First-principles data

We ran HSE06+BSE on C₁₀H₂₂ (decane) in P1̄, #2 (under 1 GPa) and found that its binding energy of the lowest direct exciton is 1.592 eV, its energy of the lowest bright exciton is 7.080 eV and its refractive index at 589 nm with excitons is 1.732. When Zr₂TiV₂N₅ in R3m, #160 is calculated with MACE-MPA-0 (machine-learned potential), the lowest optical phonon at the zone centre (negative if imaginary) is 86.76 cm⁻¹.